DFT results

r2SCAN+rVV10 gives Sc4PCl6 in No. 55 a theoretical VBM–CBM gap of 0.0 eV.